Simulation summary

formula; symmetry; system; theory; remark; result; lab value
monoclinic Ba₄SiGeTe₈; Pm, no. 6; -; r2SCAN meta-GGA; -; "orientationally averaged effective hole mass (harmonic average) 0.380 m₀; mixing enthalpy with respect to P21/m Ba₂SiTe₄ and P21/m Ba₂GeTe₄ 0.469 meV atom⁻¹"; -
tetragonal Ir₂Ni₃Cu₃Al₈ intermetallic; P4mm, no. 99; point defect Ag_{Cu} (next to 8 Al, 1 Cu and 5 Ir), site fraction 1/6; r2SCAN meta-GGA; -; "lattice parameter a 4.154 Å; lattice parameter c 11.92 Å; mean distance between the dopant and its 14 nearest neighbours 2.793 Å; relative change in mean atomic volume 1.338 %"; -
tetragonal Y₄AgZn intermetallic; P4/mmm, no. 123; (110) face, 10.0 Å thin film; WC; -; theoretical Eg 0.00 eV; -
hexagonal CaHf₃N₄ (calcium hafnium nitride); P6₃/mmc, no. 194; point defect Cd_{Ca}, site fraction 1/6; DFT (PBEsol); -; electronic density of states near the Fermi level (within about 0.4 eV) 0.237 states/eV per atom; -
tetragonal BaWFeP₂ (barium tungsten iron phosphide); I4̄m2, no. 119; (100) face, 5.8 Å thin film; vdW-DF2; -; E_surf 1.15 J/m2; -
D022 VPt3; I4/mmm; -; HSE06 hybrid DFT; -; "electronic density of states near the Fermi level (within about 0.4 eV) 0.598 states/eV per atom; spin polarization around the Fermi energy 40.20 %; maximum atom-resolved spin moment 1.910 Bohr magnetons"; VPt3 (phase not stated): ordered moment 1 μB (for V, 1.7 K, atomically ordered)
tetragonal MoMn₂Ga intermetallic; P4/mmm, no. 123; -; DFT (PBEsol); -; "electronic density of states near the Fermi level (within about 0.4 eV) 1.010 states/eV per atom; spin polarization around the Fermi energy -28.65 %; maximum atom-resolved spin moment 0.398 Bohr magnetons"; -
triclinic NiBa₂Te₄O₁₀Cl₂; P1̄, no. 2; point defect V_{Cl} (q = 0), 38-atom supercell, elemental reference states; N12; doubtful: it includes the strain energy of another functional's geometry; formation energy E_f 2.17 eV; -
AcAt3; -; (0001) film, about 12 Å thick; r2SCAN meta-GGA; -; electron affinity 2.96 eV; -
orthorhombic LaCeInGe₂ (lanthanum cerium indium germanide); Cmmm, no. 65; -; HSE06 hybrid DFT; -; "electronic density of states near the Fermi level (within about 0.4 eV) 0.397 states/eV per atom; spin polarization around the Fermi energy -0.39 %; maximum atom-resolved spin moment 0.988 Bohr magnetons"; -
D022 TaPd3; I4/mmm; Y substituting for Pd (site 2 of 2), 1 in 27; r²SCAN+D3(BJ); -; substitutional energy 1.97 eV; -
RbK2P; Fm-3m; (110) surface, 14.0 Å film; DFT (PBEsol); -; ionization energy 2.48 eV; -